First-principles data

Q: What does MEAM (force field) give for Si3C2 (space group Cm, monoclinic) (-1.6% biaxial strain in the (001) plane) (remark: doubtful: it relaxed to a cell whose proportions differ from the given one's by over 8%)?
A: The lowest optical phonon at the zone centre (negative if imaginary) is 117.4 cm⁻¹.

Task: estimate the LDA result for TiMoN2 (space group I41/amd, tetragonal) (remark: doubtful: it includes the strain energy of another functional's geometry).
Answer: formation energy -1.35 eV per atom

Task: estimate the PBEsol result for Sr6SeTe5 (space group C2/m).
Answer: bulk modulus 37 GPa

Q: What does r2SCAN give for TiTa2Ru (space group I4/mmm, tetragonal)?
A: The resistivity from phonons at 300 K (in the basal plane) is 13.69 μΩ cm, the resistivity from phonons at 300 K (along c) is 40.30 μΩ cm, the electron-phonon coupling constant λ is 0.406 and the electrons' mean free path at 300 K is 6.567 nm.

Task: estimate the HISS result for Fr2MoOBr5 (space group I4mm, tetragonal).
Answer: volume 36.5 Å³ per atom

Q: What does rev-vdW-DF2 give for NbTaC2 (space group R-3m, rhombohedral)?
A: The volume is 11.2 Å³ per atom.

Q: What does HSE06 give for Li5AgIn2Al4Se12 (space group I-4, tetragonal)?
A: The density is 4.029 g/cm³, the mean distance to the nearest neighbour is 2.459 Å, the lattice constant a is 5.937 Å, the lattice constant c is 33.39 Å, the mean distance from Ag to its 4 nearest neighbours is 2.652 Å and the mean distance from Li to its 4 nearest neighbours is 2.566 Å.

Q: What does GFN1-xTB (tight binding) give for SnGe9 (space group I-4m2, tetragonal)?
A: The density of states within about 0.2 eV of the Fermi level is 0.033 states/eV per atom.

Q: What does SevenNet-l3i5 (machine-learned potential) give for InBiO4 (space group Cmmm, orthorhombic) (-1.5% biaxial strain in the (001) plane)?
A: The volume is 13.7 Å³ per atom.

Task: estimate the LDA result for TeAsCl (space group P3m1, trigonal) (remark: doubtful).
Answer: static dielectric constant 35.7

Q: What does r2SCAN give for SnGe7Pb4 (space group P3m1, trigonal)?
A: The lowest optical phonon at the zone centre (negative if imaginary) is 18.07 cm⁻¹.

Q: What does CAM-B3LYP give for delafossite CuAlO2 (space group R-3m, rhombohedral) (+1% uniaxial strain along [0001])?
A: The theoretical smallest direct gap is 7.184 eV.

Task: estimate the MACE-MPA-0 (machine-learned potential) result for ZrTa2GaC2 (space group P63mc, hexagonal).
Answer: volume 13.8 Å³ per atom

As measured, unstrained TaV2 (C-15, Fd-3m) has a band gap of 0 eV (a metal, no gap).
Q: What does r2SCAN give for C15 TaV2 (space group Fd-3m) (-3% uniaxial strain along [110], other dimensions held)?
A: The theoretical band gap is 0.00 eV.

Q: What does r2SCAN give for Cu2ZnZrSe4 (space group I-42m) (+4.5% shear strain between [001] and [100])?
A: The mean distance to the nearest neighbour is 2.440 Å, the shortest distance from Zr to its first shell of neighbours is 2.554 Å and the longest distance from Zr to its first shell of neighbours is 2.569 Å.

Task: estimate the PBEsol result for Cs2KAl3Bi3H3 (space group R3, rhombohedral) (remark: doubtful).
Answer: mean electronic relative permittivity 10.04 and long-wavelength refractive index (mean over directions) 3.168